Computed values

In2AlAs2Sb (Imm2), +2.25% shear strain between [010] and [001]; DFT (PBE); average distance from each atom to its closest neighbor 2.627 Å; shortest bond length from Al to its first coordination sphere 2.547 Å; largest Al–ligand distance in the first coordination shell 2.686 Å
monoclinic ReTcB4 (No. 12), (001)-plane biaxial strain: +1.5%, cell clamped out of plane; DFT (PBEsol); average distance from each atom to its closest neighbor 1.964 Å; shortest bond length from Re to its first coordination sphere 2.246 Å; largest Re–ligand distance in the first coordination shell 2.275 Å